Simulation summary

Within LDA on r²SCAN+rVV10 geometries, a free-standing (001) slab of antipolar orthorhombic (Pbca) HfO₂ with 6 cation layers (indexed on a 10.0 × 5.2 × 5.0 Å cell, bare, doped with 2 Al for Hf and 1 O vacancy per 52 Å² cell, dopants in the middle layers) (remark: not checked against measurements; the doped film is only metastable) is found to have an E_sol (α-Al2O3 and m-HfO₂ references) of 1.451 eV per Al and a magnitude of the change in the vacuum-level step ΔE_vac due to doping of 0.39 eV.

Within one-shot HSE06 on r²SCAN+rVV10 orbitals and geometries, an unsupported ultrathin film of rutile-phase TiO₂ (P42/mnm) consisting of 6 cation planes parallel to (110) (2×1 cell, bare, doped with 1 Al for Ti and 1 interstitial H per 38 Å² cell, dopants in the middle layers) (remark: not checked against measurements) is found to have a solution energy (taking up corundum and H2O and giving off rutile TiO2) of 0.204 eV per Al.